Computed values

Formula, Case, Theory, Remark, Result
a parallel bilayer of GaS midway between AbbA BccB and AbbA CaaC stacking, "at -4% biaxial strain, sites lettered from the bottom, anions in capitals", rev-vdW-DF2, not checked against measurements, energy relative to AbbA BccB stacking 10.76 meV per unit cell; interlayer spacing between the facing atomic planes 3.263 Å
parallel bilayer of GaSe-type AlTe in AbbA AbbA stacking, "anion positions in capital letters, lowest atomic plane first", HSE06-D3(BJ) on r2SCAN+rVV10 geometries, "not checked against measurements; sensitive to the layer spacing, which this method didn't relax", energy relative to AbbA BccB stacking 129.74 meV per unit cell
a bilayer of GaSe-type In2SeTe (Se-In-In-Te from the bottom) on GaSe-type In2SeTe (Te-In-In-Se from the bottom) midway between AbbA BccB and AbbA CaaC stacking, "sites lettered from the bottom, anions in capitals", rev-vdW-DF2, not checked against measurements; sensitive to the choice of valence shells, energy relative to AbbA BccB stacking 25.93 meV per unit cell; interlayer spacing between the facing atomic planes 3.091 Å
parallel bilayer of GaSe-type AlSe midway between AbbA BccB and AbbA CaaC stacking, "anion positions in capital letters, lowest atomic plane first", optB86b-vdW, not checked against measurements; sensitive to the choice of valence shells, energy relative to AbbA BccB stacking 13.25 meV per unit cell; interlayer spacing between the facing atomic planes 3.379 Å